Calculated properties

Within vdW-DF3-opt2, the (110) surface of Sc2HfIr3 (P4/mmm) (6.6 Å film) (remark: doubtful) is found to have a DOS within ~0.2 eV of EF of 0.669 states/eV per atom.

Within LDA, Ti2Nb(001) (I4/mmm) (slab thickness = 8.7 Å) is found to have a DOS within ~0.2 eV of EF of 1.803 states/eV per atom.